C dangling bond (backed by three C, a C on a Si site of the top layer) with added CH3 near the interface of SiO2 on the polar faces of 4H-SiC (model 4), 1.1 Å from the SiO2/4H-SiC(0001) Si-face interface (interface 1), on the 4H-SiC side
functional: HISS
remark: one site in one model; the site was built around H, so may be tight; a lower structure may be missing; its depth differs with its charge; not checked against measurements
free-radical CH3 binding energy (positive for binding), total charge 0 unchanged: 2.80 eV
binding energy (positive if bound) relative to a free CH3 radical (Fermi level at the VBM of 4H-SiC): 1.13 eV
binding energy (positive if bound) relative to a free CH3 radical (Fermi level at mid-gap of 4H-SiC): 2.80 eV
binding energy (positive if bound) relative to a free CH3 radical (Fermi level at the CBM of 4H-SiC): 2.80 eV